{"compound": "monoclinic Cs₃AgAuI₅", "space_group": "Cc, no. 9", "system": "gap: HSE06, wavelength: 1550, thickness: 500", "method": "an independent-particle absorption spectrum (r²SCAN+rVV10, shifted to HSE06's gap)", "computed absorption onset offset E_onset − E_g [eV]": 0.21, "real part of the complex refractive index at 1550 nm": 2.00, "optical anisotropy Δn (1550 nm)": 0.067}